Compound  Symmetry  Case  Theory  Result
As7 Cs2 Li1  R3m  (11-20) face  r²SCAN+rVV10  surface energy 0.3 J/m²
Ba4 Hf1 O12 Ti3  R3m  -  r2SCAN  volume 13 Å³ per atom
MgPd2Sn  Fm-3m  -  r²SCAN, for the best-conducting or the mean polarisation  energy of the lowest plasmon for the best-conducting or the mean polarisation 2.26 eV
Ba4 Br1 I3 K8 S1 Se11 Y4  Pm  -  r2SCAN  formation energy -2.0 eV per atom